We ran WC on the neutral S self-interstitial (Sᵢ) in copper chromium disulfide (CuCrS₂) (R3m, No. 160) (28 atoms/cell) and found that its M_tot per cell is 21 μB and its maximum site-projected spin moment is 2.866 μB.

When As substituting for Se (site 3 of 3) in InGa3Se3S (P3m1) (1 in 12) is calculated with PBE+D3(BJ) (remark: doubtful: the moment doesn't fit the electron count, so bands are partly filled on this k-mesh), the M_tot per cell is 0.556 μB and the maximum site-projected spin moment is 0.054 μB.

We ran DFT-PBEsol on neutral antisite Cu on the Ta sublattice (CuTa) in sulvanite-type copper tantalum selenide (32 atoms/cell) and found that its M_tot per cell is 2 μB and its maximum site-projected spin moment is 0.290 μB.

When Fe substituting for In in InAs (P3m1) (1 in 18) is calculated with DFT-PBEsol (remark: doubtful: the moment doesn't fit the electron count, so bands are partly filled on this k-mesh), the M_tot per cell is 4.5 μB and the maximum site-projected spin moment is 3.104 μB.

We ran DFT-PBEsol on C substituting for N (site 2 of 3) in YSc4N5 (R-3m) (1 in 15) (remark: doubtful) and found that its M_tot per cell is 0.125 μB and its maximum site-projected spin moment is 0.027 μB.

We ran PBE+D3(BJ) on substitutional P (PC) in cubic diamond (carbon) (1 in every 54 substituted) (remark: doubtful) and found that its M_tot per cell is 0.070 μB and its maximum site-projected spin moment is 0.006 μB.

When a neutral O vacancy (VO) (site 3 of 3) in n = 2 Ruddlesden–Popper O₇Sr₃Ti₂ (48 atoms/cell) is calculated with r²SCAN+rVV10 (remark: doubtful: the moment doesn't fit the electron count, so bands are partly filled on this k-mesh), the M_tot per cell is 1.556 μB and the maximum site-projected spin moment is 0.189 μB.

When Bi at the Te position (BiTe) (site 2 of 3) in Be₂Se₂Te₃Zn₃ (Cm, No. 8) (1 in every 9 substituted) is calculated with DFT-PBE (remark: doubtful: the moment doesn't fit the electron count, so bands are partly filled on this k-mesh), the M_tot per cell is 0.556 μB and the maximum site-projected spin moment is 0.072 μB.

We ran DFT-HSE06 on Ba substituting for Na in NaNbSe2 (P63/mmc) (under +1.2% of biaxial strain in the (0001) plane, 25% Ba) (remark: doubtful) and found that its M_tot per cell is 0.040 μB and its maximum site-projected spin moment is 0.017 μB.

When a neutral H interstitial in L11 NiCu (R-3m) (32-atom cell) is calculated with DFT-r2SCAN (remark: doubtful: two programs disagree under PBEsol), the M_tot per cell is 4.153 μB.

When vanadium at the Ge position (5-fold site) in germanium oxide (GeO₂) (C2/m, No. 12) (1 in every 12 substituted) is calculated with DFT-r2SCAN, the M_tot per cell is 1 μB and the maximum site-projected spin moment is 0.704 μB.

When Pb at the Ga position (PbGa) (site 1 of 2) in ordered Ga₀.₅Al₀.₅N (P3m1, No. 156) (1 in every 8 substituted) is calculated with HSEsol (remark: doubtful), the M_tot per cell is 0.500 μB and the maximum site-projected spin moment is 0.124 μB.

When a neutral Ge vacancy (VGe) in ordered Sn₀.₅Ge₀.₅O₂ (P-3m1, No. 164) (24 atoms/cell) is calculated with rVV10, the M_tot per cell is 4 μB and the maximum site-projected spin moment is 0.456 μB.

We ran DFT-HSE06 on In at the Cd position (InCd) in ordered Cd₀.₅Mg₀.₅S₀.₅Se₀.₅ (P3m1, No. 156) (1 in every 9 substituted) (remark: doubtful) and found that its M_tot per cell is 1 μB and its maximum site-projected spin moment is 0.157 μB.

We ran DFT-r2SCAN on neutral interstitial H (Hᵢ) in CO₈Si₃ (C2, No. 5) (24 atoms/cell) and found that its M_tot per cell is 1 μB and its maximum site-projected spin moment is 0.435 μB.

When the neutral Sc self-interstitial (Scᵢ) in KSScTe (R3m, No. 160) (28 atoms/cell) is calculated with DFT-PBE (remark: doubtful: the moment doesn't fit the electron count, so bands are partly filled on this k-mesh), the M_tot per cell is 2.783 μB and the maximum site-projected spin moment is 0.386 μB.